We ran PBEsol+DMFT on orthorhombic Pd2Ni3GeSi3(010) in Amm2 (film thickness 16.1 Å) and found that its max. long-lived d moment (PM state) is 0.066 μ_B, its largest instantaneous d-shell magnetic moment is 0.975 μ_B and its mass enhancement factor is 1.139.